Calculated properties

r2SCAN+rVV10 predicts that ZnEt2 adsorbed on fluorinated α-Al2O3(1-102), with 8.2 terminal F and 8.2 bridging F per nm² (molecularly adsorbed at 0.82 per nm²) (remark: the surface is metastable, as it has a lower form; at best metastable, as a reacted form is lower in r2SCAN+rVV10) has a deformation energy of the surface of 0.01 eV, a deformation energy of the adsorbate of 0.01 eV, an interaction energy of the deformed adsorbate and surface of -0.53 eV and a nonlocal dispersion term of the adsorption energy of -0.36 eV.
HSE06 hybrid DFT gives substitutional Si on an Hf site near the amorphous HfO2/amorphous In3GaZn2O8 interface (distance to interface 1 = 0.2 Å, in a-In3GaZn2O8, O coordination number 6) (remark: one site in one model; a metastable level; the glass itself may hold the carrier; includes a wider rearrangement of the stack; this method missed its lab check) a transition level above valence band of amorphous In3GaZn2O8 (+1/0) of 0.41 eV, a transition level below conduction band of amorphous In3GaZn2O8 (+1/0) of 1.85 eV, a transition level above valence band of amorphous HfO2 (+1/0) of 0.82 eV and a transition level below conduction band of amorphous HfO2 (+1/0) of 4.74 eV.
HSE06 hybrid DFT gives the S-Sn pair (S(O)–Sn(Hf)) in monoclinic HfO2 (No. 14) (+1 charge state, spin-1/2, at the O site with 3 Hf neighbors at an average distance of 2.08 Å, near-C1 symmetry) (remark: this charge is never the stable one) a net spin on all the Hf atoms of 0.02 electrons, a net spin on all the O atoms of 0.50 electrons, a net spin on all the S atoms of 0.48 electrons and a net spin on all the Sn atoms of 0.00 electrons.
r2SCAN on r2SCAN+rVV10 geometries gives the reaction Si-H + CH3OH → Si-OCH3 + H2 of one molecule with one Si-H bond in non-crystalline SiC hydrogenated to 42 at.% H (cell formula Si40C44H60) (for a 1.48 Å Si–H bond picked as representative, Si environment 1 H + 1 C + 2 Si, leaving H attached to 1 Si) (remark: not checked against measurements; the glass is a bond-switching model) an energy of the molecule beside the bond before it reacts (relative to the free gas and the empty glass) of 0.52 eV.